Computed values

rock-salt GaTe, ε = -3% along [111], all other strain components zero / LDA / electronic density of states near the Fermi level (within about 0.2 eV): 0.366 states/eV per atom / average band velocity magnitude at E_F: 12.27 10⁵ m/s / energy relative to the unstrained structure: 5.880 meV atom⁻¹ / uniaxial stress (+ tensile, − compressive): -2.740 GPa
BaAgAl (#129) / HSE06 / electronic density of states near the Fermi level (within about 0.2 eV): 0.758 states/eV per atom
Cu2GaAlO2Se2 (#5) / r2SCAN / electronic density of states near the Fermi level (within about 0.2 eV): 0.029 states/eV per atom
Mg2YIr2 (#139), with the lattice vectors of Mg2YFe2 / PBEsol / electronic density of states near the Fermi level (within about 0.2 eV): 0.416 states/eV per atom
CaScPt2Zn (#119) / PBEsol / electronic density of states near the Fermi level (within about 0.2 eV): 0.484 states/eV per atom / ħω_p (directional average): 4.036 eV / ħω_p,ab: 3.720 eV / intraband plasma energy for polarisation parallel to the c axis: 4.603 eV / ρ_0λ averaged over transport directions: 17.39 10⁻¹⁶ Ω m² / ρλ figure of merit for basal-plane transport: 20.00 10⁻¹⁶ Ω m²
Zr4CO3 (#10) / N12 / electronic density of states near the Fermi level (within about 0.2 eV): 0.335 states/eV per atom
PdSi (Cmcm) / r2SCAN-L / electronic density of states near the Fermi level (within about 0.2 eV): 0.299 states/eV per atom / average band velocity magnitude at E_F: 5.407 10⁵ m/s
ZrRhPdPt (#47) / LDA (VWN) / electronic density of states near the Fermi level (within about 0.2 eV): 0.768 states/eV per atom / average band velocity magnitude at E_F: 3.322 10⁵ m/s
Pd3In (#221), ε = +1.6% along [110], all other strain components zero / mBEEF / electronic density of states near the Fermi level (within about 0.2 eV): 0.791 states/eV per atom / average band velocity magnitude at E_F: 3.652 10⁵ m/s / energy relative to the unstrained structure: 2.698 meV atom⁻¹ / uniaxial stress (+ tensile, − compressive): 3.342 GPa
Ga2AlN2As (#156) / vdW-DF-cx / electronic density of states near the Fermi level (within about 0.2 eV): 0.157 states/eV per atom
Er2CuAu (Fm-3m) / PBEsol / electronic density of states near the Fermi level (within about 0.2 eV): 3.406 states/eV per atom / average band velocity magnitude at E_F: 0.994 10⁵ m/s / electron spin polarization in an energy window around E_F: -82.72 % / maximum spin magnetic moment on a single atom: 2.513 μ_B
SrZn2SnSi (#107), with the lattice vectors of SrZn2GaSi / LDA / electronic density of states near the Fermi level (within about 0.2 eV): 0.280 states/eV per atom
ZnPbAs2 (#122) / PBEsol / electronic density of states near the Fermi level (within about 0.2 eV): 0.070 states/eV per atom / shear modulus (VRH average): 25.86 GPa / E_VRH: 67.06 GPa / elastic stiffness coefficient c11: 76.22 GPa / elastic stiffness coefficient c12: 44.29 GPa / elastic stiffness coefficient c13: 43.56 GPa
LuZnAl (#74), with the lattice vectors of LaZnAl / PBEsol (remark: doubtful: the average over energy may be far from the value at the Fermi level itself, and can even change the other way) / electronic density of states near the Fermi level (within about 0.2 eV): 0.697 states/eV per atom
ScTiMn4 (#216) / r2SCAN+rVV10 (remark: doubtful) / electronic density of states near the Fermi level (within about 0.2 eV): 0.444 states/eV per atom / electron spin polarization in an energy window around E_F: 56.96 % / maximum spin magnetic moment on a single atom: 1.425 μ_B
CmNi2 (#227) / HSE06 / electronic density of states near the Fermi level (within about 0.2 eV): 0.248 states/eV per atom / maximum spin magnetic moment on a single atom: 6.816 μ_B
Sn5S2Se2Te (#160), with the lattice vectors of Ge5S2Se2Te / HSE06 / electronic density of states near the Fermi level (within about 0.2 eV): 0.115 states/eV per atom
Er2BiTe (#166) / PBEsol / electronic density of states near the Fermi level (within about 0.2 eV): 3.803 states/eV per atom / average band velocity magnitude at E_F: 0.315 10⁵ m/s / electron spin polarization in an energy window around E_F: -97.25 % / maximum spin magnetic moment on a single atom: 2.475 μ_B
HfNi2Si2 (#139), uniaxial strain ε = -2% along [001] / revTPSS / electronic density of states near the Fermi level (within about 0.2 eV): 0.483 states/eV per atom / energy relative to the unstrained structure: 2.821 meV atom⁻¹ / uniaxial stress (+ tensile, − compressive): -3.392 GPa
V2PdAsS4 (#164) / LDA / electronic density of states near the Fermi level (within about 0.2 eV): 0.497 states/eV per atom
Cd4S2SeTe (P4mm) / v2-sregTM / electronic density of states near the Fermi level (within about 0.2 eV): 0.094 states/eV per atom
PdMn8 (#139), with the lattice vectors of PdNi8 / HSE06 (remark: doubtful: it relaxed to a cell whose proportions differ from the given one's by over 8%) / electronic density of states near the Fermi level (within about 0.2 eV): 0.752 states/eV per atom
Zr4RuRh (#123) / HSE06 / electronic density of states near the Fermi level (within about 0.2 eV): 0.577 states/eV per atom
AgCu6Si (#187) / HSE06 / electronic density of states near the Fermi level (within about 0.2 eV): 0.216 states/eV per atom
ScZrRuFe (#216) / LDA / electronic density of states near the Fermi level (within about 0.2 eV): 0.836 states/eV per atom / average band velocity magnitude at E_F: 3.727 10⁵ m/s
CuGeSbTe (#160), +2.4% shear, axes [0001] and [11-20] / HSE06 / electronic density of states near the Fermi level (within about 0.2 eV): 0.094 states/eV per atom / energy relative to the unstrained structure: 1.175 meV atom⁻¹ / shear stress τ: 0.576 GPa
AgSbSe3 (#63) / WC / electronic density of states near the Fermi level (within about 0.2 eV): 0.190 states/eV per atom
MoPd4 (R-3m), +1.5% biaxial strain in the (0001) plane / HSE06 / electronic density of states near the Fermi level (within about 0.2 eV): 0.825 states/eV per atom / energy relative to the unstrained structure: 8.063 meV atom⁻¹ / avg. in-plane stress (+ = tension): 5.435 GPa
HfTi3Mo2Pt2 (#107) / PBEsol / electronic density of states near the Fermi level (within about 0.2 eV): 0.658 states/eV per atom
PdAu4Sn (#12), +2.25% biaxial strain in (010), no Poisson relaxation / r2SCAN / electronic density of states near the Fermi level (within about 0.2 eV): 0.336 states/eV per atom / energy relative to the unstrained structure: 14.80 meV atom⁻¹ / avg. in-plane stress (+ = tension): 5.544 GPa
TiWVC3 (#156) / WC / electronic density of states near the Fermi level (within about 0.2 eV): 0.480 states/eV per atom
PtCd (#129) / HISS+SOC / electronic density of states near the Fermi level (within about 0.2 eV): 0.341 states/eV per atom